Task: estimate the DFT-r2SCAN result for Ga7 In6 (R$\bar{3}$m, rhombohedral).
Answer: hyperbolic bandwidth 0.00 eV and absorptive part ε$_2$ of the interband dielectric function averaged from 800 to 2500 nm 107

Task: estimate the DFT-r2SCAN result for Mo3 V5 (Cmmm, orthorhombic).
Answer: hyperbolic bandwidth 0.00 eV and absorptive part ε$_2$ of the interband dielectric function averaged from 800 to 2500 nm 36

Q: What does DFT-r2SCAN give for Ba1 Mg3 Zn1 (P2$_1$/m, monoclinic)?
A: The hyperbolic bandwidth is 0.00 eV and the absorptive part ε$_2$ of the interband dielectric function averaged from 800 to 2500 nm is 42.

Task: estimate the DFT-r2SCAN result for Sr2FeGa3 (P63/mmc).
Answer: hyperbolic bandwidth 0.00 eV and absorptive part ε$_2$ of the interband dielectric function averaged from 800 to 2500 nm 45

Task: estimate the DFT-r2SCAN result for Ca1 Ni2 Zn9 (P6/mmm, hexagonal).
Answer: hyperbolic bandwidth 0.00 eV and absorptive part ε$_2$ of the interband dielectric function averaged from 800 to 2500 nm 44

Q: What does DFT-r2SCAN give for In2 Pt1 Sc1 (Cmcm, orthorhombic)?
A: The hyperbolic bandwidth is 0.00 eV and the absorptive part ε$_2$ of the interband dielectric function averaged from 800 to 2500 nm is 30.

Q: What does DFT-r2SCAN give for Ni2Zn2Al (Imma)?
A: The hyperbolic bandwidth is 0.00 eV and the absorptive part ε$_2$ of the interband dielectric function averaged from 800 to 2500 nm is 29.

Task: estimate the r²SCAN+rVV10 result for Ba2 Bi4 Pd1 Rh3 (P$\bar{4}$m2, tetragonal).
Answer: hyperbolic bandwidth 0.00 eV and absorptive part ε$_2$ of the interband dielectric function averaged from 800 to 2500 nm 33

Task: estimate the DFT-r2SCAN result for Ni5 Si1 Y3 (Imma, orthorhombic).
Answer: hyperbolic bandwidth 0.00 eV and absorptive part ε$_2$ of the interband dielectric function averaged from 800 to 2500 nm 42

Task: estimate the DFT-r2SCAN result for Au2 Rh1 Y5 (Pbam, orthorhombic).
Answer: hyperbolic bandwidth 0.00 eV and absorptive part ε$_2$ of the interband dielectric function averaged from 800 to 2500 nm 36

Q: What does DFT-r2SCAN give for Ga3 In2 Sn1 (C2/c, monoclinic)?
A: The hyperbolic bandwidth is 0.00 eV and the absorptive part ε$_2$ of the interband dielectric function averaged from 800 to 2500 nm is 82.

Q: What does DFT-r2SCAN give for Ca3 Mg2 Pd3 (P6$_3$/mcm, hexagonal)?
A: The hyperbolic bandwidth is 0.00 eV and the absorptive part ε$_2$ of the interband dielectric function averaged from 800 to 2500 nm is 46.

Q: What does DFT-r2SCAN give for Au3 Ga4 Ir1 Sr2 (P$\bar{4}$m2, tetragonal)?
A: The hyperbolic bandwidth is 0.07 eV and the absorptive part ε$_2$ of the interband dielectric function averaged from 800 to 2500 nm is 46.

Q: What does DFT-r2SCAN give for Au4 In1 Mg2 Sn1 (R$\bar{3}$m, rhombohedral)?
A: The hyperbolic bandwidth is 0.00 eV and the absorptive part ε$_2$ of the interband dielectric function averaged from 800 to 2500 nm is 67.

Task: estimate the DFT-r2SCAN result for Ag5 Ca2 Zn4 (Fmmm, orthorhombic).
Answer: hyperbolic bandwidth 0.00 eV and absorptive part ε$_2$ of the interband dielectric function averaged from 800 to 2500 nm 47

Q: What does DFT-r2SCAN give for Au6Zn6Ga (P6/mmm)?
A: The hyperbolic bandwidth is 0.00 eV and the absorptive part ε$_2$ of the interband dielectric function averaged from 800 to 2500 nm is 62.